Simulation summary

crystal, case, method, result
"MoF6 adsorbed on Ru(0001), with a full layer of H in fcc hollows", "coverage 0.99 per nm², intact", r2SCAN+rVV10, net charge of the adsorbed species by Bader partitioning -0.36 e; Δφ upon adsorption 0.98 eV
silicon, "substitutional B adjacent to a Cr interstitial defect, charge 0, spin 5/2, about C3v symmetry, nucleus: Si with 1 B at 2.16 Å, 3 Si at 2.37 to 2.46 Å and 1 Cr at 2.59 Å, 2.59 Å from the atom with the most spin, mean of 3 alike", PBEsol on HSE06 geometries, atomic spin population (Voronoi partitioning) 0.083 electrons